Simulation summary

tetragonal (P42/nmc) ZrO2 with Y on 6.25% of the cation sites and F on 3.12% of the anion sites, stress-free, one quasi-random Zr30Y2O62F2 cell
functional: DFT-HSE06
remark: the same calculation in r2SCAN+rVV10 missed its lab check
direction-averaged clamped-strain static permittivity: 55.4
minimum principal static dielectric constant (clamped, constant strain): 19.2
ε_2^S (static, ε_1^S ≤ ε_2^S ≤ ε_3^S, principal values): 68.6
largest principal static relative permittivity ε^S: 78.4